crystal  system  method  remark  shortest N–Si bond length [Å]  largest bonded N–Si distance [Å]  nitrogen–hafnium bond distance to the adsorbate [Å]
β-Si3N4(0001) with 6.0 NH2 and 6.0 NH per nm²  surface N atom (bonded to 3 Si, and to Hf of the adsorbate; 1.2 Å below the adsorbate-free surface's top heavy atom) beside the adsorbed product of the step N-Hf(NH2)(NMe2)2* + NH3 → N-Hf(NH2)2(NMe2)* + HNMe2 (earlier: Hf(NMe2)4 binds at N-H and loses NMe2 as HNMe2, then NH3 replaces the grafted group's NMe2 with NH2, releasing HNMe2), coverage 0.67 per nm²  r²SCAN+rVV10  the product may have lower forms  1.73  1.77  2.75